DFT results

r2SCAN+rVV10 gives the (010) surface of Ra3ZnTe4 [Pnma] a γ_surf of 0.44 J/m2.

r2SCAN meta-GGA predicts that a (1 1 1) slab of cubic ordered Ge0.625Si0.375 [P-43m] (remark: may be polar) has a γ_surf of 1.41 J/m2.

r2SCAN meta-GGA predicts that a (21-31) slab of hexagonal La-Ni-Zn compound LaNiZn [P-62m] (spin-restricted) has a γ_surf of 1.07 J/m2.

r2SCAN meta-GGA gives a (0 0 1) slab of orthorhombic sodium barium germanide NaBa3Ge4 [Pmmn] a γ_surf of 0.27 J/m2.

r2SCAN meta-GGA predicts that a (1 1 0) slab of tetragonal tantalum gallium arsenide TaGaAs [I4/mmm] has a γ_surf of 1.32 J/m2.

r2SCAN meta-GGA predicts that a (11-20) slab of rhombohedral calcium platinum oxide Ca3PtO6 [R-3] (remark: perhaps lowered by a distortion) has a γ_surf of 1.23 J/m2.

r2SCAN meta-GGA predicts that a (2 1 1) slab of CsCl-type CaPd has a γ_surf of 0.80 J/m2.

r2SCAN meta-GGA predicts that a (3 1 1) slab of cubic Li-La-Ni compound LiLa4Ni [F-43m] (spin-restricted) has a γ_surf of 0.79 J/m2.

r2SCAN+rVV10 predicts that a (2 -1 1) slab of triclinic Cd12GeHg5S12Se6 [P1] has a γ_surf of 0.41 J/m2.

r2SCAN meta-GGA gives a (11-20) slab of rhombohedral Zr-Re-Os compound Zr3Re5Os [R-3] a γ_surf of 2.87 J/m2.

r2SCAN meta-GGA predicts that a (1 1 -1) slab of triclinic Na12Nb4O17 [P1] has a γ_surf of 0.52 J/m2.

r2SCAN meta-GGA gives a (1 2 0) slab of monoclinic As2BeGa2Te2Zn [P2] a γ_surf of 0.54 J/m2.

r2SCAN meta-GGA gives a (0 0 1) slab of orthorhombic strontium copper germanide Sr3Cu2Ge3 [Cmcm] a γ_surf of 0.75 J/m2.

r2SCAN meta-GGA predicts that a (0 0 1) slab of orthorhombic lithium barium aluminum arsenide LiBaAlAs2 [Fddd] has a γ_surf of 0.57 J/m2.

r2SCAN meta-GGA predicts that a (1 3 1) slab of orthorhombic La-Ni-Sn compound LaNiSn2 [Cmcm] (spin-restricted) has a γ_surf of 0.87 J/m2.

r2SCAN meta-GGA gives the (10-14) surface of Ba2PbZrO6 [R-3] a γ_surf of 1.13 J/m2.

r2SCAN+rVV10 gives a (11-20) slab of rhombohedral lithium mercury tin fluoride Li4HgSn3F18 [R-3] a γ_surf of 0.62 J/m2.

r2SCAN meta-GGA predicts that the (100) surface of ZrIr2Zn [Fm-3m] has a γ_surf of 2.46 J/m2.

r2SCAN+U gives a (0001) slab of trigonal Ni6O7 [P-3m1] a γ_surf of 1.42 J/m2.

r2SCAN meta-GGA gives a (0001) slab of hexagonal molybdenum gallium carbide Mo2Ga2C [P6_3/mmc] a γ_surf of 1.85 J/m2.

r2SCAN meta-GGA predicts that the (10-14) surface of Pd9Ti12Se8S16 [R-3m] has a γ_surf of 0.41 J/m2.

r2SCAN meta-GGA predicts that a (10-14) slab of double perovskite GeLa2MgO6 has a γ_surf of 1.22 J/m2.

r2SCAN meta-GGA predicts that a (0 0 1) slab of orthorhombic Cu2Na4STe2 [Cmcm] has a γ_surf of 0.21 J/m2.

r2SCAN+rVV10 gives the (301) surface of orthorhombic CsPbBr3 [Pnma] a γ_surf of 0.24 J/m2.